## amorphous Si3N4 with 4.3 NH2 and 4.3 NH per nm², reaction [C2H3O2]* + WCl5 → Cl* + [C2H3O2]WCl4 at a full inhibitor layer of acetic acid (bound by AcOH + NH2* → C2H3O2* + NH3; 4.3 per nm²), less one molecule per cell,, 1.16 nm² cell, gas at 10 Pa
transition-state theory on r2SCAN+rVV10 results
remark: not checked against measurements; its edge-sharing tetrahedra may be unusually reactive; one patch of a glass that a learned potential made; the slab has a lower form; with estimated vibrations
log10 of the net turnover frequency in s⁻¹ at 250 °C, neglecting competing reactions: -9.3
log10 of the net turnover frequency in s⁻¹ at 400 °C, neglecting competing reactions: -7.5
log10 of the net turnover frequency in s⁻¹ at 550 °C, neglecting competing reactions: -6.3

## bare Ru(0001), reaction Ru(EtCp)2 → C14H17Ru* + H* (by C-H scission; Ru(EtCp)2 = bis(ethylcyclopentadienyl)ruthenium) at a full inhibitor layer of N,N-dimethylaniline (bound by PhNMe2 → C8H10N* + ½ H2; 1.9 per nm²), less one molecule per cell,, 1.57 nm² cell, gas at 10 Pa
transition-state theory on rev-vdW-DF2//r2SCAN+rVV10 results
remark: not checked against measurements; assumes that the H is carried off; from a constrained structure, not a true saddle; with estimated vibrations
log10 of the net turnover frequency in s⁻¹ at 150 °C, neglecting competing reactions: 4.2
log10 of the net turnover frequency in s⁻¹ at 250 °C, neglecting competing reactions: 4.1
log10 of the net turnover frequency in s⁻¹ at 350 °C, neglecting competing reactions: 4.1

## a-HfO<sub>2</sub> slab with 6.7 surface OH per nm², reaction Ru(tmm)(CO)3 → Ru(tmm)(CO)2* + CO (Ru(tmm)(CO)3 = tricarbonyl(trimethylenemethane)ruthenium) at a full inhibitor layer of 3-hexyne (bound by hexyne + H* → C6H11*; 2.5 per nm²), less one molecule per cell,, surface cell area 1.19 nm², p = 10 Pa
transition-state theory on r2SCAN+rVV10 results
remark: not checked against measurements; one patch of a glass that a learned potential made; with estimated vibrations
log10 of the net turnover frequency in s⁻¹ at 150 °C, neglecting competing reactions: -16.1
log10 of the net turnover frequency in s⁻¹ at 250 °C, neglecting competing reactions: -13.1
log10 of the net turnover frequency in s⁻¹ at 350 °C, neglecting competing reactions: -11.1

## a-SiO<sub>2</sub> slab with 4.1 surface OH per nm², reaction [C4H10O3P]* + Mo(CO)6 → [C4H10O3P]Mo(CO)5* + CO at a full inhibitor layer of butylphosphonic acid (bound by BuPO3H2 + OH* → PC4H10O3* + H2O; 3.4 per nm²), less one molecule per cell,, surface cell area 1.45 nm², p = 10 Pa
transition-state theory on HSE06-D3(BJ)//r2SCAN+rVV10 results
remark: not checked against measurements; an unconfirmed saddle; one patch of a glass that a learned potential made; the separated products may be too high; the slab has a lower form; with estimated vibrations
log10 of the net turnover frequency in s⁻¹ at 150 °C, neglecting competing reactions: -5.5
log10 of the net turnover frequency in s⁻¹ at 250 °C, neglecting competing reactions: -4.5
log10 of the net turnover frequency in s⁻¹ at 350 °C, neglecting competing reactions: -3.8

## a-Al<sub>2</sub>O<sub>3</sub> slab with 7.2 surface OH per nm², reaction O-H* + MoCl5 → O-MoCl4* + HCl at a full inhibitor layer of CF3C2H4SH (bound by CF3C2H4SH + OH* → C3H4SF3* + H2O; 2.7 per nm²), less one molecule per cell,, surface cell area 1.11 nm², p = 10 Pa
transition-state theory on r2SCAN+rVV10 results
remark: not checked against measurements; an unconfirmed saddle; one patch of a glass that a learned potential made; the slab has a lower form; with estimated vibrations
log10 of the net turnover frequency in s⁻¹ at 250 °C, neglecting competing reactions: -1.5
log10 of the net turnover frequency in s⁻¹ at 400 °C, neglecting competing reactions: 0.2
log10 of the net turnover frequency in s⁻¹ at 550 °C, neglecting competing reactions: -0.2

## bare TiN(100), reaction Mo(NtBu)2(NMe2)2 → Mo(NtBu)2(NMe2)* + NMe2* (Mo(NtBu)2(NMe2)2 = bis(tert-butylimido)bis(dimethylamido)molybdenum) at a full inhibitor layer of acetic acid (bound by AcOH → C2H3O2* + ½ H2; 5.6 per nm²), 1.78 nm² cell, gas at 10 Pa
transition-state theory on r2SCAN+rVV10 results
remark: not checked against measurements; a higher saddle may lie on the way; a surface atom is drawn up, over an unknown barrier; from a constrained structure, not a true saddle; its electronic state is in doubt; the inhibitors move aside, over an unknown barrier; the product can fall back, so it assumes a further step that takes 1 s; with estimated vibrations
log10 of the net turnover frequency in s⁻¹ at 150 °C, neglecting competing reactions: -51.6
log10 of the net turnover frequency in s⁻¹ at 250 °C, neglecting competing reactions: -45.4
log10 of the net turnover frequency in s⁻¹ at 350 °C, neglecting competing reactions: -41.2

## clean (111) surface of copper, reaction RuCpEt(CO)2 → Ru(C5H5)(CO)2* + Et* (RuCpEt(CO)2 = dicarbonyl(cyclopentadienyl)(ethyl)ruthenium), surface cell area 0.88 nm², p = 10 Pa
transition-state theory on optB88-vdW//r2SCAN+rVV10 results
remark: r2SCAN+rVV10 missed its lab check on sticking probabilities; a lower path may exist; the saddle may be that of another motion; with estimated vibrations
log10 of the net turnover frequency in s⁻¹ at 150 °C, neglecting competing reactions: -4.0
log10 of the net turnover frequency in s⁻¹ at 250 °C, neglecting competing reactions: -3.7
log10 of the net turnover frequency in s⁻¹ at 350 °C, neglecting competing reactions: -4.7
log10 of the net turnover frequency in s⁻¹ at 450 °C, neglecting competing reactions: -5.9

## Si(100)-(2×1):H with one H per dimer atom, reaction Si-H* + HfCl4 → Si-HfCl3* + HCl, surface cell area 1.18 nm², p = 10 Pa
transition-state theory on rev-vdW-DF2//r2SCAN+rVV10 results
remark: this method missed its lab check on sticking probabilities; with estimated vibrations
log10 of the net turnover frequency in s⁻¹ at 150 °C, neglecting competing reactions: -15.6
log10 of the net turnover frequency in s⁻¹ at 250 °C, neglecting competing reactions: -12.7
log10 of the net turnover frequency in s⁻¹ at 350 °C, neglecting competing reactions: -10.7
log10 of the net turnover frequency in s⁻¹ at 450 °C, neglecting competing reactions: -9.3

## clean (110) surface of tungsten, reaction MoCl5 → MoCl4* + Cl* at a full inhibitor layer of (dimethylamino)dimethyl(octyl)silane (bound by SiMe2(nOct)(NMe2) → SiC11H26N* + CH3*; 1.3 per nm²), less one molecule per cell,, surface cell area 1.48 nm², p = 10 Pa
transition-state theory on optB88-vdW//r2SCAN+rVV10 results
remark: not checked against measurements; from a constrained structure, not a true saddle; other bonds change too; the inhibitors move aside, over an unknown barrier; the product can fall back, so it assumes a further step that takes 1 s; with estimated vibrations
log10 of the net turnover frequency in s⁻¹ at 250 °C, neglecting competing reactions: 1.1
log10 of the net turnover frequency in s⁻¹ at 400 °C, neglecting competing reactions: 1.1
log10 of the net turnover frequency in s⁻¹ at 550 °C, neglecting competing reactions: 1.1

## amorphous Ta2O5 with 4.7 OH per nm², reaction Ru(tmm)(CO)3 → Ru(tmm)(CO)2* + CO (Ru(tmm)(CO)3 = tricarbonyl(trimethylenemethane)ruthenium) at a full inhibitor layer of trimethoxy(propyl)silane (bound by Si(nPr)(OMe)3 + H* → SiC5H13O2* + CH4O; 1.6 per nm²), 1.27 nm² cell, gas at 10 Pa
transition-state theory on HSE06-D3(BJ)//r2SCAN+rVV10 results
remark: not checked against measurements; an unconfirmed saddle; one patch of a glass that a learned potential made; the slab has a lower form; with estimated vibrations
log10 of the net turnover frequency in s⁻¹ at 150 °C, neglecting competing reactions: -13.9
log10 of the net turnover frequency in s⁻¹ at 250 °C, neglecting competing reactions: -11.4
log10 of the net turnover frequency in s⁻¹ at 350 °C, neglecting competing reactions: -9.7

## hydroxylated m-ZrO<sub>2</sub>(-111) with 4.5 bridging OH/nm², reaction MoCl5 → MoCl4* + Cl*, surface cell area 1.33 nm², p = 10 Pa
transition-state theory on r2SCAN+rVV10 results
remark: this method missed its lab check on sticking probabilities; an unconfirmed saddle; includes a rearrangement of the surface; other bonds change too; the product can fall back, so it assumes a further step that takes 1 s; the saddle may be that of another motion; with estimated vibrations
log10 of the net turnover frequency in s⁻¹ at 150 °C, neglecting competing reactions: 3.6
log10 of the net turnover frequency in s⁻¹ at 250 °C, neglecting competing reactions: 3.0
log10 of the net turnover frequency in s⁻¹ at 350 °C, neglecting competing reactions: 2.5
log10 of the net turnover frequency in s⁻¹ at 450 °C, neglecting competing reactions: 2.1

## Cl-covered Si<sub>0.5</sub>Ge<sub>0.5</sub>(100)-(2×1) in which both atoms of every dimer carry one Cl each, reaction Cl* + GeH4 → H* + GeH3Cl, surface cell area 1.22 nm², p = 10 Pa
transition-state theory on HSE06-D3(BJ)//r2SCAN+rVV10 results
remark: r2SCAN+rVV10 missed its lab check on sticking probabilities; one random arrangement of the alloy
log10 of the net turnover frequency in s⁻¹ at 150 °C, neglecting competing reactions: -12.5
log10 of the net turnover frequency in s⁻¹ at 250 °C, neglecting competing reactions: -9.8
log10 of the net turnover frequency in s⁻¹ at 350 °C, neglecting competing reactions: -7.9
log10 of the net turnover frequency in s⁻¹ at 450 °C, neglecting competing reactions: -6.5

## amorphous RuO<sub>2</sub> film on Ru(0001) bearing 3.8 OH/nm² (model of the native oxide on Ru), reaction [C2H3O2]* + Ru(tmm)(CO)3 → [C2H3O2]Ru(tmm)(CO)2* + CO (Ru(tmm)(CO)3 = tricarbonyl(trimethylenemethane)ruthenium) at a full inhibitor layer of acetic acid (bound by AcOH + OH* → C2H3O2* + H2O; 3.8 per nm²), less one molecule per cell,, surface cell area 1.57 nm², p = 10 Pa
transition-state theory on optB88-vdW//r2SCAN+rVV10 results
remark: not checked against measurements; an unconfirmed saddle; its electronic state is in doubt; one patch of a glass that a learned potential made; the reference layer relaxed to a lower form; with estimated vibrations
log10 of the net turnover frequency in s⁻¹ at 150 °C, neglecting competing reactions: -16.3
log10 of the net turnover frequency in s⁻¹ at 250 °C, neglecting competing reactions: -13.4
log10 of the net turnover frequency in s⁻¹ at 350 °C, neglecting competing reactions: -11.5

## bare Co(0001), reaction Hf(NMe2)4 → Hf(NMe2)3* + NMe2* (Hf(NMe2)4 = tetrakis(dimethylamido)hafnium) at a full inhibitor layer of (dimethylamino)trimethylsilane (bound by SiMe3(NMe2) → SiC5H14N* + ½ H2; 2.0 per nm²), less one molecule per cell,, 1.47 nm² cell, gas at 10 Pa
transition-state theory on rev-vdW-DF2//r2SCAN+rVV10 results
remark: not checked against measurements; an unconfirmed saddle; the inhibitors move aside, over an unknown barrier; the product can fall back, so it assumes a further step that takes 1 s; with estimated vibrations
log10 of the net turnover frequency in s⁻¹ at 150 °C, neglecting competing reactions: -1.1
log10 of the net turnover frequency in s⁻¹ at 250 °C, neglecting competing reactions: -4.4
log10 of the net turnover frequency in s⁻¹ at 350 °C, neglecting competing reactions: -6.6

## clean (110) surface of molybdenum, reaction [C4H9S]* + Hf(NMe2)4 → NMe2* + [C4H9S]Hf(NMe2)3 (Hf(NMe2)4 = tetrakis(dimethylamido)hafnium) at a full inhibitor layer of butanethiol (bound by BuSH → C4H9S* + ½ H2; 5.9 per nm²), surface cell area 1.54 nm², p = 10 Pa
transition-state theory on r2SCAN+rVV10 results
remark: not checked against measurements; an inhibitor lifts off the surface, over an unknown barrier; from a constrained structure, not a true saddle; the final products' energy is unknown; with estimated vibrations
log10 of the net turnover frequency in s⁻¹ at 150 °C, neglecting competing reactions: -78.1
log10 of the net turnover frequency in s⁻¹ at 250 °C, neglecting competing reactions: -64.4
log10 of the net turnover frequency in s⁻¹ at 350 °C, neglecting competing reactions: -55.0

## pristine C54-TiSi<sub>2</sub>(001), reaction Ru(tmm)(CO)3 → Ru(tmm)(CO)2* + CO* (Ru(tmm)(CO)3 = tricarbonyl(trimethylenemethane)ruthenium) at a full inhibitor layer of acetic acid (bound by AcOH → C2H3O2* + H*; 3.2 per nm²), less one molecule per cell,, surface cell area 1.57 nm², p = 10 Pa
transition-state theory on optB88-vdW//r2SCAN+rVV10 results
remark: not checked against measurements; a spectator ligand has slipped on or left its metal; from a constrained structure, not a true saddle; its electronic state is in doubt; the product can fall back, so it assumes a further step that takes 1 s; the slab has a lower form; with estimated vibrations
log10 of the net turnover frequency in s⁻¹ at 150 °C, neglecting competing reactions: -11.3
log10 of the net turnover frequency in s⁻¹ at 250 °C, neglecting competing reactions: -12.1
log10 of the net turnover frequency in s⁻¹ at 350 °C, neglecting competing reactions: -12.6

## amorphous WO<sub>3</sub> with 4.1 OH/nm² (model of the native oxide on W), reaction Ru(tmm)(CO)3 → Ru(tmm)(CO)2* + CO (Ru(tmm)(CO)3 = tricarbonyl(trimethylenemethane)ruthenium) at a full inhibitor layer of butylphosphonic acid (bound by BuPO3H2 + OH* → PC4H10O3* + H2O; 1.4 per nm²), surface cell area 1.46 nm², p = 10 Pa
transition-state theory on optB88-vdW//r2SCAN+rVV10 results
remark: not checked against measurements; an unconfirmed saddle; one patch of a glass that a learned potential made; with estimated vibrations
log10 of the net turnover frequency in s⁻¹ at 150 °C, neglecting competing reactions: -9.6
log10 of the net turnover frequency in s⁻¹ at 250 °C, neglecting competing reactions: -7.9
log10 of the net turnover frequency in s⁻¹ at 350 °C, neglecting competing reactions: -6.7

## a-TiO<sub>2</sub> slab with 4.1 surface OH per nm², reaction [C2H5O]* + HfCl4 → Cl* + [C2H5O]HfCl3 at a full inhibitor layer of ethanol (bound by EtOH + OH* → C2H5O* + H2O; 4.1 per nm²), surface cell area 1.46 nm², p = 10 Pa
transition-state theory on HSE06-D3(BJ)//r2SCAN+rVV10 results
remark: not checked against measurements; a higher saddle may lie on the way; no saddle was found; one patch of a glass that a learned potential made; the adsorbed product is only the whole precursor, with a bridging ligand; the products lie above the transition state; with estimated vibrations
log10 of the net turnover frequency in s⁻¹ at 150 °C, neglecting competing reactions: -1.0
log10 of the net turnover frequency in s⁻¹ at 250 °C, neglecting competing reactions: 3.0
log10 of the net turnover frequency in s⁻¹ at 350 °C, neglecting competing reactions: 4.1

## amorphous Si<sub>2</sub>N<sub>2</sub>O slab bearing NH<sub>2</sub> (1.7 nm⁻²), OH (3.4 nm⁻²) and NH (3.4 nm⁻²), reaction O-H* + GeH4 → O-GeH3* + H2, surface cell area 1.18 nm², p = 10 Pa
transition-state theory on rev-vdW-DF2//r2SCAN+rVV10 results
remark: this method missed its lab check on sticking probabilities; its edge-sharing tetrahedra may be unusually reactive; one patch of a glass that a learned potential made; the slab has a lower form
log10 of the net turnover frequency in s⁻¹ at 150 °C, neglecting competing reactions: -13.6
log10 of the net turnover frequency in s⁻¹ at 250 °C, neglecting competing reactions: -10.8
log10 of the net turnover frequency in s⁻¹ at 350 °C, neglecting competing reactions: -8.9
log10 of the net turnover frequency in s⁻¹ at 450 °C, neglecting competing reactions: -7.5